Simulation summary

baddeleyite (zirconia), Mn-for-Zr substitution, charge -2, spin 5/2, about C1 symmetry, nucleus: O with 3 Zr at 2.10 to 2.19 Å and 1 Mn at 2.45 Å, 2.45 Å from the atom with the most spin
functional: hybrid DFT (HSE06)
smallest-magnitude principal value of the ¹⁷O hyperfine tensor: -3.58 MHz
¹⁷O principal hyperfine coupling constant (middle by magnitude): -3.73 MHz
¹⁷O A-tensor eigenvalue of largest magnitude: -6.81 MHz
A_iso^core(¹⁷O): 0.47 MHz

adsorbate-free GaP(110), reaction As4(g) → As4* (adsorption of a growth species), lateral cell size 1.25 nm²
functional: rev-vdW-DF2//r2SCAN+rVV10
remark: not checked against measurements
E_ads (negative = bound): -0.70 eV

shorted capacitor of wurtzite Al0.67Sc0.33N (0001) on Pt(111) and under W-ended WN(0001), 8 cation planes thick, ordered alloy with zigzag chains of the rarer cation, fcc Pt and NiAs-type WN strained to fit the film, abrupt single-domain model
functional: r2SCAN+rVV10
remark: not checked against measurements; such voltages were far off in lab checks, mostly with the wrong sign
built-in bias V_bi (TE minus BE electron barrier, D = 0): -0.86 V

surface reaction Si₂H₆(ads) → 2 SiH₃(ads) on Mo(110) with (CH₃)₃CN preadsorbed at a coverage of 1.7 nm⁻², lateral cell area: 1.75 nm²
functional: r2SCAN+rVV10//rev-vdW-DF2
remark: not checked against measurements; an adsorbed state may be short-lived; only a state on top of the layer, and a chemisorbed one may have been missed; it may split as it lands
reaction energy E_rxn, non-interacting separate adsorbates: -4.70 eV

W(110)-(2×1) with 0.5 ML of O in threefold hollow sites, O atom (in ClMoO2; bonded to Mo, and to W of the surface; one of 2 alike) of the adsorbed product of the step MoO2Cl2 → MoO2Cl* + Cl*, surface coverage 0.88 nm⁻²
functional: PBEsol ΔSCF on r2SCAN+rVV10 geometries
remark: not checked against measurements; the product may have lower forms
O 1s BE shift (after adding the work function of the surface without adsorbates, reference: O attached to Mo in MoO₂Cl₂ vapor): -3.04 eV

Co (Fm-3m), free-standing 2.94 nm thick (100) film, 17 atomic layers
functional: r2SCAN on rescaled PBEsol geometries
remark: not checked against measurements
E − E_bulk per atom at 0 K: 0.111 eV per atom
excess energy per unit nominal surface area at 0 K: 2.45 J/m^2

H-saturated Si(100)-2×1 (two H per dimer, one on each Si), reaction Si-H* + AlH3(NMe3) → Si-AlH2(NMe3)* + H2 (ligand exchange on a hydrogen-ended surface), lateral cell size 1.18 nm²
functional: r2SCAN+rVV10
remark: not checked against measurements
energy barrier relative to the adsorbed reactants: 1.16 eV
transition state energy E_TS referenced to the non-interacting reactants: 0.73 eV
E(TS) − E(adsorbed products): 1.23 eV

bare monoclinic HfO2(001), surface O atom (bonded to 2 Hf, and to Al of the adsorbate; level with the adsorbate-free surface's top heavy atom) beside intact adsorbed AlEt3, coverage 0.95 per nm²
functional: PBEsol ΔSCF on r2SCAN+rVV10 geometries
remark: its lab check passed, but had no case like this; the surface is metastable, as it has a lower form; at best metastable, as a reacted form is lower
O 1s BE (vs. E_vac of the adsorbate-free surface, one-point calibration to experiment): 536.05 eV
E_B(O 1s) − E_B(substrate O 1s): -0.13 eV

initially bare Pd(111), after adsorbing 15.3 Br per nm², reaction 1/2 Br2(g) → Br(surface), 0.79 nm² cell
functional: r2SCAN+rVV10
remark: this method missed its lab check; a rebuilt layer, which a real surface needn't reach; its electronic state is in doubt; r2SCAN+rVV10's magnetism here may be an artefact
mean ΔE_rxn from zero up to this coverage: -1.15 eV
average ΔE of reaction over the coverage range from 11.5 per nm² to the present coverage: -0.57 eV

gaseous FeS, name: iron monosulfide
functional: binary-encounter-Bethe (BEB) theory on G0W0 levels//ωB97X-D3(BJ)
remark: not checked against measurements
total electron impact ionisation cross-section at 70 eV: 9.08 Å²
total electron impact ionisation cross-section at 100 eV: 8.71 Å²
total electron impact ionisation cross-section at 200 eV: 7.01 Å²
total electron impact ionisation cross-section at 500 eV: 4.28 Å²
total electron impact ionisation cross-section at 1000 eV: 2.66 Å²

zinc-blende GaAs (F-43m), Si on Ga's site next to a vacancy of As, charge +1, spin 1/2, about Cs symmetry, nucleus: As with 1 Si at 2.39 Å and 3 Ga at 2.49 Å, 2.39 Å from the atom with the most spin
functional: hybrid DFT (HSE06)
remark: this charge is never the stable one
⁷⁵As nuclear quadrupole coupling constant: 61.8 MHz
quadrupolar asymmetry parameter η_Q: 0.31
site spin magnetisation (Voronoi-cell integration): 0.046 electrons
spin-up minus spin-down s occupation in the atom's PAW sphere: 0.002 electrons
p contribution to the site's PAW-sphere spin magnetisation: 0.021 electrons
d-orbital spin population in the atom's PAW sphere: 0.002 electrons

reaction 5 TiCl4(g) + 16 Si2Cl6(g) → Ti5Si3(s) + 29 SiCl4(g)
functional: optB88-vdW//rev-vdW-DF2
remark: this method missed its lab check, putting depositions too far uphill
electronic contribution to the reaction energy: 3.16 eV
reaction free energy ΔG(T = 200 °C, p_i = 1 bar for each gas): -0.59 eV
reaction free energy ΔG(T = 300 °C, p_i = 1 bar for each gas): -1.25 eV
reaction free energy ΔG(T = 400 °C, p_i = 1 bar for each gas): -1.87 eV